When MgSmPd4In2 (R-3m) is calculated with MACE-MPA-0 (machine-learned potential), the bulk modulus B is 92 GPa.
We ran vdW-DF2 on ZrPt3Ge4 (Pm, #6) and found that its theoretical E_gap is 0.0 eV.
We ran optB86b-vdW on AuPF6 (Fm-3m, #225) (remark: doubtful: it includes the strain energy of another functional's geometry) and found that its formation enthalpy is -2.0 eV per atom.
When Fr3KBr4 (Cmmm, #65) is calculated with GGA-PBEsol, the formation enthalpy is -1.8 eV per atom.
When CaNiO2 (P4/mmm, #123) is calculated with GGA-PBEsol (remark: doubtful), the average Fermi velocity is 2.480 10⁵ m/s and the largest on-site spin moment is 0.355 μB.
When InSb3Se2Te4 (Imm2, #44) is calculated with MS-PBEl, the near-Fermi-level density of states (DOS, window half-width ≈ 0.2 eV) is 0.488 states/eV per atom.
When Rb2ScSbS4 (P2/m, #10) is calculated with r²SCAN, the mean distance between the sulfur site and the 3 closest atoms is 2.703 Å.
When C3H9ClSn (P21/m) is calculated with r²SCAN+D3(BJ), the average volume per atom is 12 Å³/atom.
We ran r²SCAN on BaCuSbTe3 (P2_1/m, #11) and found that its harmonic average of the effective mass of holes over crystal directions is 0.879 m_0.
We ran revTPSS on Cs2Se5 (C2/m, #12) and found that its theoretical smallest direct gap is 1.015 eV.
We ran r²SCAN on Ru3Si2B2 (Cmmm, #65) and found that its near-Fermi-level density of states (DOS, window half-width ≈ 0.2 eV) is 0.287 states/eV per atom.
When NiPdHg2 (P4/mmm, #123) is calculated with MS-PBEl, the average volume per atom is 16 Å³/atom.